{"compound": "Sn₇Ge₄Si₃", "space_group": "Cm", "system": "aluminum-on-germanium substitution (Al(Ge)) (next to 3 Ge and 1 Sn), 1 in 12", "method": "vdW-DF3-opt2", "density of electronic states g(E) within roughly 0.4 eV on either side of the Fermi level [states/eV per atom]": 0.131}
{"compound": "Hf₃Ti₄N₇", "space_group": "I4mm", "method": "TASK", "density of electronic states g(E) within roughly 0.4 eV on either side of the Fermi level [states/eV per atom]": 0.377}